We ran r2SCAN on Co2Ag2Cu3 (space group #160) and found that its density of states N(E) averaged over approximately E_F ± 0.2 eV is 0.437 states/eV per atom, its spin polarisation in the vicinity of the Fermi level is -37.44 % and its maximum spin magnetic moment on a single atom is 1.989 μ_B.